First-principles data

| Formula | Symmetry | Case | Functional | Remark | Result |
|---|---|---|---|---|---|
| c-[C(CH₂)CHCHCHCH]* + O* → c-[C(CH)CHCHCHCH]* + OH* on Rh(111) | - | - | rev-vdW-DF2 | - | C-H separation at the saddle point for the dissociating bond 1.52 angstrom; H···O distance in the TS geometry (bond making) 1.15 angstrom; transition-state imaginary-mode wavenumber with immobile slab atoms, sign dropped 1112 cm^-1; net QTAIM charge on the adsorbate in the transition state -0.79 e; ZPVE correction to the forward barrier height -0.18 eV |
| TiF₄(ads) + AlCl₂(ads) → AlCl₂F(ads) + TiF₃(ads) on Al-terminated γ-TiAl(110) | - | - | r2SCAN+rVV10//rev-vdW-DF2 | the same calculation in rev-vdW-DF2 missed its lab check; the slab's lower magnetic state isn't used | Ea relative to separately adsorbed reactants 0.57 eV |
| amorphous InGaZnO₄ with a low mass density of 5.24 g cm⁻³ | - | In atom (with a share of the trapped electrons; neighbours O at 2.20 and 2.57 Å; nearest metal In at 3.46 Å; 2.91 Å from the defect) at interstitial H (charge -1; as a hydroxyl; nearest metals Zn at 2.4 Å, Zn at 2.4 Å, Ga at 2.6 Å, In at 2.9 Å and In at 3.5 Å) | HSE06 on r2SCAN geometries | such values missed their lab check, which had only other elements; a learned potential made the glass; it may ionize in a larger cell; metals trap two of the electrons, and in HSE06 such forms are almost never as stable as charge +1 | nuclear quadrupole interaction constant C_Q(¹¹⁵In) -365 MHz; asymmetry parameter η of the electric field gradient tensor 0.27 |
| gaseous NSi2H6 | - | name: disilylaminyl radical | binary-encounter-Bethe (BEB) theory on Hartree-Fock orbitals with an ωB97M-V threshold | not checked against measurements | electron ionization (EI) cross-section peak energy 68 eV |
| gas-phase DEA reaction GaF₂Cl + e⁻ → GaF₂ + Cl⁻ | - | - | r2SCAN-D4//ωB97X-D3(BJ) | not checked against measurements | Eth (thermochemical, 0 K) 0.49 eV |
| Au3In | Pmmn | averaged over orientations, single crystal with fully diffuse surfaces, with the a axis shorter than b | PBEsol + a Boltzmann size-effect model | not checked against measurements; its bulk resistivity comes from a calculation that missed its lab check | resistivity at 295 K for a film thickness of 5 nm 18.5 μΩ-cm; resistivity at 295 K for a film thickness of 10 nm 14.1 μΩ-cm; resistivity at 295 K for a film thickness of 20 nm 11.7 μΩ-cm; resistivity at 295 K for a film thickness of 50 nm 10.3 μΩ-cm |
| NiSi(010) (clean surface, Pnma indexing, b = shortest axis) | - | surface Ni atom (bonded to 4 Si, and to Cl and Hf of the adsorbate; 0.3 Å above the adsorbate-free surface's top heavy atom) beside intact adsorbed HfCl4, coverage 0.89 × 10¹⁴ cm⁻² | RPBE ΔSCF on r2SCAN+rVV10 geometries | its lab check passed, but had no case like this; the thin slab distorts; the surface is metastable, as it has a lower form; its calibration, in a metal, may not carry over | BE(Ni 2p3/2) relative to the Fermi edge with single-line experimental calibration 852.96 eV |
| perovskite (CaTiO₃)_8 containing 3 Ca-site La and 3 Ti-site Al | - | one SQS realization, zero-stress geometry, s.g. P1, a ≤ b ≤ c in pseudocubic notation | r2SCAN+rVV10 | not checked against measurements | unit-cell dimension a 3.798 angstrom; cell parameter along the b axis 3.807 angstrom; cell parameter along the c axis 3.815 angstrom; unit-cell volume per formula unit (V/Z) 55.17 Å3 |
| BuNH2 adsorbed on hydroxylated anatase TiO2(001), with 4.7 terminal OH per nm² | - | non-dissociative adsorption, θ = 0.78 nm⁻² | r2SCAN+rVV10 | the real surface's reconstruction is left out; at best metastable, as a reacted form is lower in r2SCAN+rVV10 | deformation energy of the surface 0.50 eV; E(adsorbate in adsorbed geometry) − E(relaxed free adsorbate) 0.03 eV; interaction energy between the deformed adsorbate and the deformed surface -1.77 eV; adsorption energy contribution from nonlocal vdW correlation -0.37 eV |
| the aqueous cleavage of the Si-O bond of Si(OH)2-O in the ring Si(OH)2O(Si(OH)2O) (a cluster model of strained SiO2) by water (helped by H3PO4) | - | 3 further explicit waters, etchant at 1 mol/L, associative path | ωB97M-V/SMD//B3LYP-D4 | this method missed its lab check | Gibbs energy of activation at 25 °C taken as the largest increase from the reactants or any preceding minimum 32.9 kJ mol⁻¹; log₁₀(k_TST/s⁻¹) per bond (25 °C, [etchant] = 1 M) 7.0; decimal logarithm of the second-order Eyring rate coefficient per bond in dm³ mol⁻¹ s⁻¹ at 25 °C and infinite dilution 7.0 |
| gaseous NCl⁻ | - | doublet, anion of: nitrogen monochloride | ωB97X-D3(BJ) | the ion is at best metastable | net Hirshfeld charge on the N atom -0.65 e; net Hirshfeld charge on the Cl atom -0.35 e; Hirshfeld spin population on the N atom 0.88; Hirshfeld spin population on the Cl atom 0.12 |
| OH-covered amorphous SiO₂ (4.1 nm⁻²) | - | etch step (*O)3Si(OH) + HCl(g) → (*O)2SiCl(OH) + *OH (HCl breaking the Si-O back bond), Si site, starting Si-O bonds (Å): 1.60, 1.63, 1.64, 1.64, cell 1.45 nm² | transition-state theory on r2SCAN+rVV10 | this method missed its lab check on barriers; one patch of a glass that a learned potential made; one site of one small amorphous model; the surface is metastable, as it has a lower form | log10(rate/s⁻¹) per free site, from the gas at 1 Torr and 25 °C -15.6; log10(rate/s⁻¹) per free site, from the gas at 1 Torr and 250 °C -7.9; log10(rate/s⁻¹) per free site, from the gas at 1 Torr and 600 °C -3.8; log10 k (k in s⁻¹) at 25 °C, starting from the adsorbed state -11.6; log10 k (k in s⁻¹) at 250 °C, starting from the adsorbed state -1.7; log10 k (k in s⁻¹) at 600 °C, starting from the adsorbed state 3.6 |
| Si dangling bond (backed by two N and one O) with added SH near the interface of Si4O5N2 on Si(001) | - | in the amorphous Si₄O₅N₂, 1.9 Å away from interface 1 | HSE06 | one site in one model; shallow levels aren't counted; a lower structure may be missing | thermodynamically stable charge state across the entire band gap of Si 0.00 e |
| gas-phase dissociative ionization e⁻ + Ga(NEt2) → Ga⁺ + NEt2 + 2 e⁻ | - | - | ωB97M-V//ωB97X-D3(BJ) | not checked against measurements | Eth (thermochemical, 0 K) 8.95 eV |
| gas-phase dissociation AlH3(py)⁺ → AlH3 + pyridine⁺ | - | py: pyridine | ωB97M-V//ωB97X-D3(BJ) | not checked against measurements | E_diss at 0 K 2.02 eV |
| hydroxylated α-Al₂O₃(0001) (15.3 bridging OH/nm²) | - | Hf atom (in C6H16HfN2; bonded to 2 N, and to 3 O of the surface) of the adsorbed product of the step O-H* + O-Hf(NEtMe)3* → (O)2Hf(NEtMe)2* + HNEtMe (earlier: Hf(NEtMe)4 binds at O-H and loses NEtMe as HNEtMe), coverage 0.73 × 10¹⁴ cm⁻² | HSE06 ΔSCF on r2SCAN+rVV10 geometries | not checked against measurements; the product may have lower forms; less sure for a transition metal in a compound | ΔBE(Hf 4f7/2) vs. Hf bonded to 4 N in Hf(NEtMe)4(g) -0.40 eV |